Calculated properties

A substitutional arsenic impurity at the oxygen site (As(O)) in wurtzite zinc monoxide [#186] (total spin moment of 1 μB in the +2 charge state and 2 μB in the +1 charge state, with a metastable structure in the +2 charge state) was studied in HISS (remark: one charge is never the lowest (negative U); a lower electronic state was found; such barriers missed their lab check, and real ones can be far lower), where its classical capture barrier from the configuration-coordinate curves (electron capture at charge +2) equals 1.69 eV, its Marcus capture barrier (electron capture at charge +2) equals 1.50 eV, its classical capture barrier from the configuration-coordinate curves (hole capture at charge +1) equals 0.00 eV and its Marcus capture barrier (hole capture at charge +1) equals 0.00 eV.